Computed values

formula & space group & system & method & remark & result \\
\hline
lanthanum iron carbide LaFeC & P4$_2$/mmc & - & r²SCAN & - & volume per atom 18.5 Å³ per atom \\
Sc$_2$NS & R-3m & - & a learned potential, on a structure that the potential relaxed and DFT didn't & - & equilibrium volume V$_0$ from ML force field relaxation only (no DFT relaxation) 14.10 Å³ per atom; E$_f$ (MLIP energy and geometry, not DFT-relaxed) -2.067 eV atom⁻¹; MLIP energy above competing phases (MLIP-relaxed structure, no DFT relaxation) 40 meV/atom \\
Si5As6H2 & I-43m & - & r²SCAN & - & shear modulus 24 GPa; tensile modulus 60 GPa \\
In$_4$O$_6$F & P-43m & - & r2SCAN+rVV10 & - & largest site-resolved magnetic moment 0.19 μB; spontaneous magnetization 0.08 T; modulus of the electron spin polarization P(E$_F$) 99 %; energy change from FM to the most stable non-FM ordering 9 meV per magnetic atom \\
HfOS & P2$_1$3 & - & HSE & - & heat of formation -2.70 eV atom⁻¹ \\
PbPoO3 & Cc & - & r2SCAN+rVV10 & - & volume per atom 16.2 Å³ per atom \\
Hf$_3$B$_4$Se & P-6m2 & - & r²SCAN & - & total magnetic moment per atom 0.00 Bohr magnetons per atom \\
Ti4C3N & R-3m & - & r²SCAN & - & crystal density 5.03 g/cm³; E$_{hull}$ (compound itself excluded from the hull) 6 meV/atom; cohesive energy (E$_{coh}$) 7.04 eV atom⁻¹; density of states at the Fermi level 0.18 per eV per atom \\
(B3P4H16)(BF4) & P21/m & (101) surface & r2SCAN+rVV10 & perhaps lowered by a distortion & surface energy σ 0.16 J/m2 \\
NaCl-type LuTe & - & - & GGA-PBEsol & - & shear modulus 21 GPa; tensile modulus 58 GPa \\
SrNi2As4 & I4/mmm & - & r²SCAN & - & total magnetic moment per atom 0.00 Bohr magnetons per atom \\
scandium aluminum nitride ScAl$_{13}$N$_{14}$ & P3 & - & r²SCAN & - & optical dielectric constant calculated with r2SCAN 4.38 \\
potassium scandium oxide KScO$_2$ & R-3m & - & r²SCAN & - & total magnetic moment per atom 0.00 Bohr magnetons per atom \\
zincblende MgSe & - & temperature: 300, mass of: Mg, mass: 79.0 & Boltzmann equation in r2SCAN+rVV10, with Mg's mass set to 79 & - & share of κ$_{lat}$ due to interband phonon tunnelling at room temperature (r2SCAN, Boltzmann equation, mass substitution on one element) 0.81 %; four-phonon contribution to the total scattering rate of heat-carrying phonons at room temperature with one element's mass modified (BTE, r2SCAN) 13.7 %; Λ$_{50}$ at room temperature (phonon BTE, r2SCAN, mass of one element changed) 62.4 nm; lattice thermal conductivity along the a axis at room temperature from the Boltzmann transport equation in r2SCAN with the atomic mass of one element changed 16.01 W/(m K); b-axis lattice thermal conductivity at room temperature (BTE, r2SCAN) with the atomic mass of one element changed 16.01 W/(m K); c-axis lattice thermal conductivity at room temperature from the Boltzmann transport equation in r2SCAN with the atomic mass of one element altered 16.01 W/(m K) \\
Zr$_2$(BO$_4$)(PO$_4$) & I-4m2 & - & r²SCAN & - & crystal density 4.79 g/cm³; E$_{hull}$ (compound itself excluded from the hull) 34 meV/atom; cohesive energy (E$_{coh}$) 6.75 eV atom⁻¹ \\
Be$_2$Si$_2$C$_3$ & I-4m2 & - & r²SCAN & - & K$_0$ 221 GPa \\